Calculated properties

crystal, space group, method, result
monoclinic CsBiO2, No. 15, r²SCAN, C11 39.0 GPa; C12 14.3 GPa; C13 24.2 GPa; C22 20.4 GPa; C23 18.2 GPa; C33 72.6 GPa
BaRuZnH6, P312, r2SCAN + SOC, magnitude of the valence-band spin splitting 180 meV; conduction-band spin splitting 5 meV